Computed values

We ran TASK on N-vacancy defect near the interface between SiO2 and GaN(1-100) (1.7 Å inside the GaN layer from interface no. 1, 4-fold Ga coordination) (remark: one site in one model; one charge is only metastable; the defect moves or rebonds away from this site; its rebonding leaves an atom further out short of a bond; the same calculation in HSE06 missed its lab check) and found that its transition level above valence band of GaN (+2/+1) is -0.16 eV.

When a gallium dangling bond back-bonded to three N atoms with an S atom added, near the interface of Si3N4 on the polar faces of GaN (Ga-face GaN(0001)/Si3N4, interface no. 1, 0.6 Å on the GaN side) is calculated with DFT (r2SCAN) (remark: one site in one model; the glass itself may hold the carrier; a lower structure may be missing; the passivant also bonds to other atoms; its rebonding leaves an atom further out short of a bond; the same calculation in HSE06 missed its lab check), the transition level above valence band of GaN (+2/+1) is 0.36 eV.